crystal; space group; functional; bulk elastic modulus [GPa]; experimental value
wurtzite CdTe; P63mc, hexagonal; r2SCAN meta-GGA; 40; CdTe (cubic, F-43m): bulk modulus 42.4 GPa (298 K)
CrMoWC3; P3m1, trigonal; DFT (PBEsol); 377; -
Hf4ZrS4Se6; Cm; PET-OMat-S+D3(BJ) (machine-learned potential); 40; -
InZr2; P63/mmc, hexagonal; DFT (PBEsol); 108; -
Al2Ta3W3; Pmm2, orthorhombic; EAM (force field); 213; -
Ga4Si2TeSe; I-4; DFT (PBEsol); 60; -
fluorite-type CoSi2; Fm-3m, cubic; DFT-LDA; 202; CoSi2 (Fm-3m): bulk modulus 158 GPa (298 K, 660 Å film on Si(100), from fitted C11 and C12, Brillouin scattering)
Cu6Y6TeSe2; P-62m, hexagonal; PET-OMAD-S (machine-learned potential); 75; -
In3CuAg3; P63/mmc, hexagonal; DFT (PBEsol); 60; -
Ni2CoMn; P4/mmm, tetragonal; MEAM (force field); 182; -
Zr2Hf2Mg3SrSb8; C2/m, monoclinic; PET-OMat-S (machine-learned potential); 56; -
MoNi4; C2/m; PET-OMat-S (machine-learned potential); 202; -
Sn4Si9C; Cm, monoclinic; r2SCAN meta-GGA; 77; -
Cd3BeS2Te2; R3m, rhombohedral; SevenNet-l3i5 (machine-learned potential); 46; -
Zr2O; Pnnm, orthorhombic; DFT (PBEsol); 169; -
Pb2Sr2NaB3N6; Fmmm, orthorhombic; HSE06 hybrid DFT; 79; -